{"formula": "quartz (silicon dioxide)", "sg": "P3₂21", "case": "complex of a substitutional N impurity at the O site and a substitutional Mg impurity at the Si site, charge +1, spin 1, about C1 symmetry, nucleus: O with 1 N at 1.25 Å and 1 Si at 1.83 Å, 1.25 Å from the atom with the most spin", "xc": "HSE06", "integrated p spin density inside the atomic PAW sphere [electrons]": 0.368}
{"formula": "monoclinic HfO2", "sg": "P21/c", "case": "interstitial Co, charge 0, spin 1/2, about C1 symmetry, nucleus: O with 1 Co at 2.16 Å and 4 Hf at 2.18 to 2.29 Å, 2.16 Å from the atom with the most spin", "xc": "HSE06", "integrated p spin density inside the atomic PAW sphere [electrons]": 0.026}
{"formula": "beta-silicon nitride", "case": "N self-interstitial, charge -2, spin 1/2, about C1 symmetry, nucleus: N with 3 Si at 1.76 to 1.83 Å, part of the defect and with the most spin", "xc": "HSE06", "remark": "this charge is never the stable one", "integrated p spin density inside the atomic PAW sphere [electrons]": 0.386}